formula, symmetry, case, method, remark, result
tetragonal Cu2FeMgN, P4/mmm, -, TM, -, electronic DOS in a window of about ±0.4 eV centered on the Fermi energy 0.506 states/eV per atom; maximum local spin moment 1.821 Bohr magnetons
orthorhombic PtWGe, Pnma, -, r2SCAN, -, electronic DOS in a window of about ±0.4 eV centered on the Fermi energy 0.570 states/eV per atom; arithmetic mean of the Voigt and Reuss shear moduli 70.63 GPa; Young's modulus (Voigt–Reuss–Hill average) 193.2 GPa; νH 0.368; polycrystalline P-wave velocity 4.529 km s⁻¹; aggregate shear-wave velocity VS 2.073 km s⁻¹
orthorhombic Mn2SrN3, Cmcm, -, PBEsol, -, electronic DOS in a window of about ±0.4 eV centered on the Fermi energy 0.576 states/eV per atom
orthorhombic Au2Cr, Pnma, at 6 GPa, PBEsol, -, electronic DOS in a window of about ±0.4 eV centered on the Fermi energy 0.675 states/eV per atom; maximum local spin moment 3.319 Bohr magnetons
rhombohedral Ni7Nb6, R-3m, -, r2SCAN, -, electronic DOS in a window of about ±0.4 eV centered on the Fermi energy 1.065 states/eV per atom
trigonal BiSnAu2, P3m1, -, r2SCAN, -, electronic DOS in a window of about ±0.4 eV centered on the Fermi energy 0.389 states/eV per atom
monoclinic Bi2Ni2Pd2Zr3Sb2, Pm, -, HSE06, -, electronic DOS in a window of about ±0.4 eV centered on the Fermi energy 0.302 states/eV per atom
hexagonal AlMg3B8, P6/mmm, -, TPSS, -, electronic DOS in a window of about ±0.4 eV centered on the Fermi energy 0.184 states/eV per atom
Cu2GeTe3, Cm, Imm2 order, r2SCAN, -, electronic DOS in a window of about ±0.4 eV centered on the Fermi energy 0.196 states/eV per atom
MnCdAl2, I4/mmm, -, MS-B86bl, -, electronic DOS in a window of about ±0.4 eV centered on the Fermi energy 0.332 states/eV per atom; maximum local spin moment 3.024 Bohr magnetons
orthorhombic Cu2BaO3, Cmmm, -, LDA, -, electronic DOS in a window of about ±0.4 eV centered on the Fermi energy 0.303 states/eV per atom
Cr3Hf2Ta3C8, P2/m, -, r2SCAN, -, electronic DOS in a window of about ±0.4 eV centered on the Fermi energy 0.285 states/eV per atom; spin polarization ratio near the Fermi energy 38.59 %; maximum local spin moment 2.351 Bohr magnetons
monoclinic ordered Hf0.25Zr0.25Ti0.5Si2, Pm, -1.6% biaxial strain in the (100) plane, PBEsol, -, electronic DOS in a window of about ±0.4 eV centered on the Fermi energy 0.280 states/eV per atom; strain-induced change in total energy 6.529 meV/atom; mean in-plane normal stress in the tension-positive convention -4.330 GPa
trigonal ordered ZrS1.25Se0.5Te0.25, P3m1, at 8 GPa, HSE06+D3(BJ), "doubtful: the average over energy may be far from the value at the Fermi level itself, and can even change the other way", electronic DOS in a window of about ±0.4 eV centered on the Fermi energy 0.231 states/eV per atom
orthorhombic CdAlLi6Ca8, Cmmm, on the lattice of Ca8Zn6AlCd, PBEsol, -, electronic DOS in a window of about ±0.4 eV centered on the Fermi energy 0.776 states/eV per atom
orthorhombic BiAgSb2Te4, Cmmm, -, AM05, -, electronic DOS in a window of about ±0.4 eV centered on the Fermi energy 0.440 states/eV per atom